formula & case & functional & remark & thermodynamic threshold energy at 0 K [eV] \\
\hline
dissociative ionization of gas-phase HfF(NH$_3$) by electron impact to give Hf(NH$_3$)⁺ + F + 2e⁻ & - & PBE0-D3(BJ)//ωB97X-D3(BJ) & not checked against measurements & 12.34 \\
gas-phase dissociative ionization e⁻ + AlMe2(OAc) → AlMe(OAc)⁺ + CH3 + 2 e⁻ & - & B2GP-PLYP-D3(BJ)//ωB97X-D3(BJ) & not checked against measurements & 9.57 \\
formation of the O⁺/RuF4⁻ ion pair in electron collisions with free RuOF4 molecules & - & CCSD(T)//ωB97X-D3(BJ) & not checked against measurements; a large triples correction & 12.54 \\
the gas-phase dissociative ionization e⁻ + MgBr(OH) → MgBr⁺ + OH + 2 e⁻ & - & ωB97M-V//ωB97X-D3(BJ) & not checked against measurements & 12.17 \\
gas-phase dissociative ionization e⁻ + PhNMe2 → Ph + NMe2⁺ + 2 e⁻ & parent molecule: N,N-dimethylaniline & PBE0-D3(BJ)//ωB97X-D3(BJ) & a ground state's spin is unsure; the ion is taken intact, though it has a lower isomer & 12.59 \\
dissociative attachment process e + ReO$_2$Cl → Cl + ReO$_2$⁻ in the gas phase & - & CCSD(T)//ωB97X-D3(BJ) & not checked against measurements; some of this molecule's thresholds have a large triples correction & 2.30 \\
the gas-phase ion-pair formation e⁻ + WO(NMe2) → W(NMe2)⁺ + O⁻ + e⁻ & - & CCSD(T)//ωB97X-D3(BJ) & not checked against measurements & 12.37 \\
gas-phase dissociative electron attachment e⁻ + InMe2(NCO) → InMe2 + NCO⁻ & - & B2GP-PLYP-D3(BJ)//ωB97X-D3(BJ) & not checked against measurements & 0.71 \\